{"compound": "Al₃AgY₃Ge₂", "space_group": "No. 189", "method": "r²SCAN", "volume [Å³/atom]": 20.4}